Calculated properties

HSE06 hybrid DFT predicts that a Mn atom occupying a Co lattice site (next to 2 Si and 6 V) in VCoSi in R-3m (Mn doping level: 25%) has a theoretical electronic gap between occupied and empty levels of 0.000 eV.
HSE06 hybrid DFT gives a neutral Se-on-In antisite (next to 4 Se) in CuIn5S4Se4 in P-42m (28-atom supercell) a theoretical electronic gap between occupied and empty levels of 0.000 eV.
vdW-DF-C09 predicts that Sb12Se2Te21 in P1 (small pair separation) has a theoretical electronic gap between occupied and empty levels of 0.000 eV.
BEEF-vdW predicts that a neutral P-on-Ga antisite (site 3 of 8) in Ga8P5As3 in P3m1 (48-atom supercell) has a theoretical electronic gap between occupied and empty levels of 0.126 eV.